[PBEsol on rescaled r2SCAN geometries (VASP)] Au [Fm-3m, No. 225], Sc on Au's site at the coherent twin boundary on (111), with respect to the same site in the bulk (remark: not checked against measurements): site energy ΔE in a hexagonal (ABA) stacking environment, 0.0 Å from the central plane of the planar defect = 0.029 eV, site energy at 2.4 Å from the fault center (cubic stacking) = -0.007 eV
[r2SCAN meta-GGA] gallium zinc oxide (amorphous, 1 Ga per 1 Zn), Ga atom (bonded to 4 O; 3.20 Å from the defect) at interstitial H (charge +1; as a hydroxyl; nearest metals Ga at 2.4 Å, Zn at 2.6 Å, Zn at 2.9 Å, Ga at 3.2 Å and Zn at 3.2 Å) (remark: such values missed their lab check; a learned potential made the glass; includes a lasting rearrangement of the glass): quadrupole interaction constant C_Q of the ⁷¹Ga nucleus = 17.2 MHz, electric field gradient asymmetry parameter = 0.54
[r2SCAN meta-GGA] Mo [Im-3m], ordered alloy with Au on 1 of 16 Mo sites, neutral Mo15Au cell of symmetry Pm-3m, in tension along [100], other stresses relaxed (remark: not checked against measurements; earlier instabilities weren't tested): theoretical tensile strength, taken at the first true-stress peak = 21.9 GPa, nominal tensile strain at the stress maximum = 11.2 %, relative change in theoretical tensile strength σth vs. the pure host = -30.6 %
[HISS] ZrHfO4 [Pc, No. 7], germanium dopant on a hafnium site, net magnetization 1 μB (q = -1), 0 μB (q = -2) (remark: one charge is never the lowest (negative U)): generalized coordinate change ΔQ, charge states -1/-2 = 2.19 amu^½ Å, maximum atomic displacement between charge states -1 and -2 = 0.15 Å